Computed values

Crystal, Symmetry, Functional, Result, experiment
NdMn12, I-4m2, DFT-r2SCAN, resistivity times mean free path along worst axis 111 ×10⁻¹⁶ Ω m², -
MnTe3Ti, "R-3, No. 148", r2SCAN+rVV10, largest spin moment within a sphere 4.21 μB, -
molysite (FeCl3), R-3, r2SCAN+U+rVV10, mean Bader charge (Fe) 1.68 e; mean Bader charge (Cl) -0.56 e, -
Ge2NiSc6, "P-62m, No. 189", DFT-r2SCAN, mean Bader basin volume (Sc) 13.6 Å³; mean Bader basin volume (Ni) 32.8 Å³; mean Bader basin volume (Ge) 33.4 Å³, -
α-AlLiO4Si, "R3, No. 146", DFT-r2SCAN, nearest neighbours (Si–O) 1.62 Å; nearest neighbours (Al–O) 1.75 Å; nearest neighbours (Li–O) 1.94 Å, -
AgAuPd, "C2/m, No. 12", DFT-r2SCAN, "electrons per atom (filled shells, Pd 4d) 9.5; band centre from the Fermi level (filled shells, Pd 4d) -2.10 eV; electrons per atom (filled shells, Ag 4d) 9.9; band centre from the Fermi level (filled shells, Ag 4d) -4.51 eV; electrons per atom (filled shells, Au 5d) 9.8; band centre from the Fermi level (filled shells, Au 5d) -4.15 eV", -
Ca2LaPdPt2Sn3, Amm2, DFT-r2SCAN, volume 22.8 Å³/atom, -
Cu2In, Fd-3m, DFT-r2SCAN, absorption of a small sphere in water (400 to 700 nm) 12 μm²/μm³; absorption of a small sphere in water (700 to 1350 nm) 2.5 μm²/μm³, -
B2CaRh2, "I4/mmm, No. 139", DFT-r2SCAN, formation energy -0.63 eV/atom, -
AgInS2, R3m, r2SCAN shifted to the HSE06 gap, refractive index at 589 nm (across c) 2.88; refractive index at 589 nm (along c) 3.08, "AgInS2 (chalcopyrite, I-42d): refractive index = 2.5"
CuPbTb, "P63mc, No. 186", DFT-r2SCAN, permittivity at 633 nm (ε1) 9.3; permittivity at 633 nm (ε2) 37, -
C10H20MgO12, "P-1, No. 2", r2SCAN+rVV10, field gradient Vzz (Mg) 0.77 ×10²¹ V/m²; field gradient's asymmetry (Mg) 0.34; quadrupole coupling size (Mg) 3.72 MHz; highest NQR line (Mg) 1.09 MHz, -